Simulation summary

a free-standing (0001) film of 6 cation layers cut from wurtzite (P63mc) AlN, 2×2 cell, with 3 × (OH⁻ added on the positive face and H⁺ added on the negative face) per 33 Å² cell / r²SCAN+rVV10 (remark: not checked against measurements) / mean bond length of N bound to 3 cations (at the polarization's negative face): 1.81 Å / mean Bader charge of N bound to 3 cations (at the polarization's negative face): -2.36 e / mean bond length of NH bound to 3 cations (at the polarization's negative face): 1.90 Å / mean Bader charge of NH bound to 3 cations (at the polarization's negative face): -1.63 e